DFT results

crystal  system  functional  remark  shortest bond length Zr-O [Å]  longest bond length Zr-O [Å]  bond length Zr-O (to the adsorbate) [Å]
clean m-ZrO₂(-111)  surface Zr atom (bonded to 6 O, and to O of the adsorbate; 1.4 Å below the adsorbate-free surface's top heavy atom; one of 2 alike) beside reacted EtCOOH (split into C3H5O2 (on Zr) and H (on O)), adsorption density 0.75 nm⁻²  r2SCAN+rVV10  other products may be lower  2.06  2.22  2.18